Calculated properties

* rock-salt MnN in Fm-3m, No. 225: DFT-r2SCAN shear modulus 130 GPa, Young's modulus 322 GPa
* orthorhombic Cu2 O4 Sn1 Zn1 in Pbcn, No. 60: r2SCAN+rVV10 density 6.36 g/cm³, energy above competing phases 48 meV/atom, cohesive energy 4.40 eV/atom